Task: estimate the rev-vdW-DF2 result for atomic Co adsorbed on Al/Co-terminated CoAl(110) (remark: this method missed its lab check; the program warned about an electronic state).
Answer: ΔEf (reference: Co(s)) 0.96 eV

Q: What does HSE06 (relaxed in HSE06) give for the F dopant at the O site of amorphous Ga-Zn-O with cation ratio Ga:Zn = 2:1 (at an O site originally bonded to Ga at 1.85 Å, Ga at 1.90 Å, Ga at 1.90 Å, Fermi level at the conduction band minimum, against ½F2 and ½O2) (remark: a learned potential made the glass; not checked against measurements; one site in one model)?
A: The ΔEf (charge +1) is 0.19 eV and the ΔEf (charge -1) is 0.30 eV.